With r²SCAN, we obtain for an O atom (bonded to 3 In and 1 Ga; 3.45 Å from the defect) at an O vacancy (charge +2; the missing O was bonded to 1 In, 2 Ga and 1 Zn; nearest metals Zn at 2.4 Å, Ga at 2.5 Å, In at 2.8 Å, Ga at 2.9 Å and Ga at 3.5 Å) in amorphous indium gallium zinc oxide with an atomic ratio of In:Ga:Zn = 3:2:1 (remark: such values missed their lab check; a learned potential made the glass) a ¹⁷O QCC (C_Q) of -3.78 MHz and an asymmetry parameter of the nuclear quadrupole interaction of 0.72.